α-B ((0001) biaxial strain, ε = -1.2%) was studied in GGA-PBEsol (remark: without LO-TO splitting), where its highest zone-center phonon equals 1195 cm-1.

Within GGA-PBEsol, tetragonal TaTiRu₃Co₃ (P4mm) (remark: without LO-TO splitting) is found to have a highest zone-center phonon of 258 cm-1.

trigonal HfMo₂O₈ (P-3m1) ((0001) biaxial strain, ε = -2.4%) was studied in vdW-DF2 (remark: without LO-TO splitting), where its highest zone-center phonon equals 982 cm-1.

tetragonal Ba₂GeO₄ (I4/mmm) (under uniaxial strain of +1% in the [001] direction) was studied in GGA-PBEsol (remark: without LO-TO splitting), where its highest zone-center phonon equals 508 cm-1.

monoclinic ordered Hf₀.₅Zr₀.₅O₂ (Pc) was studied in GGA-PBEsol (remark: without LO-TO splitting), where its highest zone-center phonon equals 746 cm-1.

B19 TiPt (+3.38% [100]/[010] shear strain) was studied in PET-OMat-S (machine-learned potential) (remark: without LO-TO splitting), where its highest zone-center phonon equals 239 cm-1.

ThCdNAs (R-3m) (+1.5% uniaxial strain along [11-20]) was studied in GGA-PBEsol (remark: without LO-TO splitting), where its highest zone-center phonon equals 529 cm-1.

tetragonal CsKRb₂Ag₄Te₄ (I4mm) was studied in MACE-MPA-0 (machine-learned potential) (remark: without LO-TO splitting), where its highest zone-center phonon equals 123 cm-1.

rhombohedral LaBiSc₂O₆ (R3) was studied in CAM-B3LYP+SOC (remark: without LO-TO splitting), where its highest zone-center phonon equals 695 cm-1.

Within vdW-DF3-opt1, trigonal InGaSeTe (P3m1) (remark: without LO-TO splitting) is found to have a highest zone-center phonon of 249 cm-1.

trigonal ScHf₂N₃ (P-3m1) was studied in GGA-PBEsol (remark: without LO-TO splitting), where its highest zone-center phonon equals 541 cm-1.

CsCl-type RhAl was studied in HSE (remark: without LO-TO splitting), where its highest zone-center phonon equals 284 cm-1.

Within CHGNet 0.3.0 (machine-learned potential), YGe3 (Cmcm) (+1% uniaxial strain along [010]) (remark: without LO-TO splitting) is found to have a highest zone-center phonon of 188 cm-1.

tetragonal Zr₃NbAg₂ (P4/mmm) was studied in MACE-MPA-0 (machine-learned potential) (remark: without LO-TO splitting), where its highest zone-center phonon equals 180 cm-1.

tetragonal SrZrO₂Te (P4mm) was studied in GGA-PBEsol (remark: without LO-TO splitting), where its highest zone-center phonon equals 447 cm-1.

Within GGA-PBEsol, Mn2CoPt9 (P-3m1) (remark: not the ground state; without LO-TO splitting) is found to have a highest zone-center phonon of 214 cm-1.